First-principles data

According to r²SCAN, RuCo3Ge3Si (R3, rhombohedral) has a magnetic moment of 0.31 μB/atom.
At the PBEsol+U level, GdNbO4 (C2/c) shows a magnetic moment of 1.17 μB/atom.
At the r²SCAN level, CoIn2TiO6 (R3, rhombohedral) (+1.5% biaxial strain in the (0001) plane) shows a magnetic moment of 0.30 μB/atom.
At the HSE level, CsCrTeO6 (P312, trigonal) (at 5 GPa) shows a magnetic moment of 0.11 μB/atom.